DFT results

| compound | system | theory | d(B–Ge) at the TS (bond formed) [Å] | d(C–Ge) at the TS (bond formed) [Å] | TS bond length of the B–C bond that is cleaved [Å] | lower bound on the imaginary vibrational wavenumber of the transition state [cm^-1] |
|---|---|---|---|---|---|---|
| otherwise hydrogen-terminated Ge(001) 2x1 surface | reaction B(CH3)3(g) → B(CH3)2* + CH3* (dissociative adsorption) at the two atoms of one dimer (bare Ge and bare Ge), 2.56 nm² surface cell | r²SCAN+rVV10 | 2.36 | 2.19 | 1.91 | 243 |